Calculated properties

Task: estimate the r2SCAN with HSE06 band edges result for a Ba atom occupying a Ga lattice site in GaP (remark: this method missed its lab check).
Answer: maximum stable charge state 1 e and lowest stable charge state -1 e

Q: What does HSE06 give for the complex formed by a Mg atom occupying a Hf lattice site and a F atom occupying an O lattice site in orthorhombic HfO2 in Pca2_1, #29 (charge 0, spin 1/2, on the O site with 3 Hf at a mean 2.10 Å, about C1 symmetry, nucleus: O with 3 Hf at 2.02 to 2.21 Å, 2.6 Å from the atom with the most spin) (remark: this charge is never the stable one; the electron may be partly the host's own)?
A: The a_iso(¹⁷O) is -12.6 MHz, the anisotropic part b of the ¹⁷O hyperfine interaction (A∥ = a_iso + 2b) is -11.4 MHz, the quadrupolar coupling constant χ of oxygen-17 is 1.90 MHz, the quadrupolar asymmetry parameter ηQ is 0.57, the integrated spin magnetization in the atom's Voronoi volume is 0.064 electrons and the Ns↑ − Ns↓ in the atom's PAW sphere is 0.002 electrons.

Task: estimate the HISS result for a Si atom occupying an Al lattice site in θ-Al2O3 in C2/m, #12 (Al site in a shell of 4 O, mean radius 1.77 Å, charge states 0 and -1 with net moments of 1 μB and 0 μB respectively) (remark: one charge is never the lowest (negative U); a lower electronic state was found; such values missed their lab check).
Answer: PL band width W(0 K) for hole capture by the -1 state 0.94 eV

Q: What does r2SCAN give for one impact of a neutral 25 eV Ar atom on Si–H-terminated α-cristobalite SiO2(101) (4.9 Si–H nm⁻²) (θi = 0°, b = 0.66 Å from H at +0.8 Å and 1.16 Å from Si at −0.5 Å relative to the top, T_slab = 0 K, at max force on the projectile) (remark: not checked against measurements; one trajectory, not a mean)?
A: The system potential energy measured from that of the unperturbed target and the free projectile is 13.52 eV.

Task: estimate the DD-PBE0 on HSE06 geometries result for the complex formed by a Mg atom occupying a Si lattice site and a Cl atom occupying a C lattice site in 4H-SiC (4H phase, S = 1/2 center at the C h site and Si k site, net charge 0 e, local symmetry close to C1).
Answer: total spin population on the C atoms 0.28 electrons, total spin population on the Cl atoms 0.02 electrons, total spin population on the Mg atoms 0.00 electrons and total spin population on the Si atoms 0.70 electrons

Q: What does r2SCAN+rVV10 give for a free-standing (001) film of 6 cation layers cut from monoclinic (P21/c) ZrO2 (2×1 cell, bare, doped with 1 N for O and 1 F for O per 54 Å² cell, dopants in the outermost cation layer) (remark: this method missed its lab check)?
A: The segregation energy (mid-slab reference, negative values favourable) is -0.805 eV per N.

Q: What does r2SCAN+rVV10//rev-vdW-DF2 give for Al(C2H5)3* + RuCl2(CO)3* → Al(C2H5)3Cl* + RuCl(CO)3* on RuAl(110) (Al/Ru termination) (remark: the same calculation in rev-vdW-DF2 missed its lab check; the barrier may be too low, as DFT didn't follow the whole path; the slab's lower magnetic state isn't used)?
A: The reaction barrier referenced to the separately adsorbed reactants is 1.23 eV.

Q: What does rev-vdW-DF2//r2SCAN+rVV10 give for the etch step (*Ge)2(*GeH)Ge(SH) + HCl(g) → (*Ge)2GeCl(SH) + *GeH2 (HCl breaking the Ge-Ge dimer bond) on Ge(100) 2×1 with each dimer SH-capped on one atom and H-capped on the other, the SH-capped atoms all on the same side of the row (site Ge coordinated initially by S (2.26 Å) plus Ge (2.45, 2.46, 2.50 Å), 1.28 nm² surface cell) (remark: not checked against measurements)?
A: The binding energy of the reactant on the surface before reaction (negative if bound) is -0.31 eV and the energy of the product relative to the separated reactants is -0.29 eV.